Within SevenNet-0 (machine-learned potential), SnMgF6 (P-31c) is found to have a volume of 14 Å³/atom.